Computed values

Crystal & Space group & Theory & Net magnetic moment [μB per atom] \\
\hline
Al₃CoO₆ & R3, no. 146 & r2SCAN+U & 0.00 \\
HfPbSi₂O₈ & Pmma, no. 51 & r2SCAN+rVV10 & 0.00 \\
GaS & R-3m, no. 166 & HSE06+D3 & 0.00 \\
CuZrSi₂ & P4/nmm, no. 129 & r²SCAN & 0.00 \\
LiZnVO4 & Cmcm & r²SCAN & 0.00 \\
MnMg₂LiH₆ & Fm-3m, no. 225 & r²SCAN & 0.00 \\
Zn₃SbI₃ & Amm2, no. 38 & r2SCAN+D4 & 0.00 \\
CuNaO₂ & C2/m, no. 12 & r2SCAN+rVV10 & 0.00 \\